Calculations on the band of the C-H stretch of CH bonded to two C and Ru (the higher in wavenumber of 2 such; 2 modes per cell) at the reacting site after the step Ru(chd)(CO)3 → Ru(chd)(CO)2* + CO (chd = 1,3-cyclohexadiene) on β-Si3N4(0001) surface terminated with 6.0 NH2 and 6.0 NH per nm² (A_cell = 1.5 nm²) with r2SCAN+rVV10 (remark: such values missed their lab check in r2SCAN+rVV10; the product may have lower forms) yield an ω_harm (lowest mode of the band) of 3155 1/cm and an ω_harm (highest mode of the band) of 3170 1/cm.
Calculations on the band of the C-C stretch of CH3 bonded to C (mixed with the N-C stretch of CH2 bonded to C and N; 3 modes per cell) at the reacting site after the step Hf(NEtMe)4 → Hf(NEtMe)3* + NEtMe* on bare α-quartz SiO2(0001) surface, dangling bonds closed by siloxane bridges (A_cell = 1.4 nm²) with r2SCAN+rVV10 (remark: such values missed their lab check in r2SCAN+rVV10; the product may have lower forms) yield an ω_harm (lowest mode of the band) of 882 1/cm and an ω_harm (highest mode of the band) of 893 1/cm.
Calculations on the band of the N-C stretch of CH3 bonded to N (mixed with the C-C stretch of CH3 bonded to C; N-C stretch of CH2 bonded to C and N; 2 modes per cell) at the reacting site after the step N-H* + Hf(NEtMe)4 → N-Hf(NEtMe)3* + HNEtMe on dimerized Si(100)-(2×1) slab with one Si–NH2 and one Si–H bond per dimer (all Si–NH2 on the same side of the row) (A_cell = 1.2 nm²) with r2SCAN+rVV10 (remark: the product may have lower forms) yield an ω_harm (lowest mode of the band) of 994 1/cm, an ω_harm (highest mode of the band) of 1010 1/cm, a vibrational wavenumber (harmonic, probing field normal to the surface) of 1002 1/cm and a harmonic wavenumber ν̃ probed by an in-plane electric field of 997 1/cm.